Calculated properties

| compound | system | theory | remark | net Ir gain per ALD cycle at a substrate temperature of 100 °C [atoms/nm²] |
|---|---|---|---|---|
| thermal ALD of Ir on Ir(211) from Ir(C2H4)2Cp, then O3, then H2 | doses: 10 Pa for 2 s then 100 Pa for 10 s then 100 Pa for 10 s, with 5 s purges | a mean-field microkinetic model on rev-vdW-DF2 (worse than guessing on published processes) | this model missed its lab check; every site acts as a step edge in the model; the precursor already loosens a ligand as it lands; the model has no sink for the precursor's carbon, so any that stays limits growth; no growth of Ir; that may be false, as this functional puts deposition too far uphill; a gap in growth may be false, as a full layer can jam in the model | 0.0060 |